Computed values

We ran r2SCAN on Zr2ZnAl3 (P63/mmc) and found that its n(Zr 4d) per atom summed over filled states is 3.2, its DOS-weighted average of E − E_F over occupied Zr 4d states is -1.51 eV, its n(Zn 3d) per atom summed over filled states is 9.9, its DOS-weighted average of E − E_F over occupied Zn 3d states is -7.56 eV, its n(Al 3p) per atom summed over filled states is 2.5 and its DOS-weighted average of E − E_F over occupied Al 3p states is -3.36 eV.

When Hg(PF6)I (P1) is calculated with r²SCAN+rVV10, the m*_h (15° off [110]) is 2.2 m0 and the m*_h (10° off [1−10]) is 4.2 m0.

When Ra2PbThO6 (R-3) is calculated with r²SCAN shifted to the HSE06 gap, the direct optical absorption onset E_onset at 1 μm⁻¹ is 4.30 eV, the theoretical onset energy in excess of the band gap E_g is 0.64 eV, the direct optical absorption onset E_onset at 10 μm⁻¹ is 4.41 eV, the direct optical absorption coefficient α at λ = 589 nm is 0.00 per μm and the limiting efficiency of a 0.5-micrometre-thick solar cell based on the direct absorption spectrum is 0.0 %.

When Pb2Bi2O7 (Cm) is calculated with r2SCAN, the electron mass parallel to the b-axis is 0.38 m0, the conduction-band effective mass along a is 0.44 m0 and the electron effective mass perpendicular to the ab plane is 0.96 m0.